formula	symmetry	method	result
Ba8Ir4CuAu3	R3m	PET-OMat-S (machine-learned potential)	elastic constant C11 51.84 GPa; elastic constant C12 24.69 GPa; elastic constant C13 -0.82 GPa; elastic constant C33 -1.68 GPa; elastic constant C44 -0.44 GPa; highest zone-centre vibration of the computed cell 180.3 cm⁻¹
tetragonal HfAuAg	#123	MACE-MPA-0 (machine-learned potential)	elastic constant C11 129.4 GPa; elastic constant C12 142.5 GPa; elastic constant C13 114.1 GPa; elastic constant C33 277.4 GPa; elastic constant C44 49.72 GPa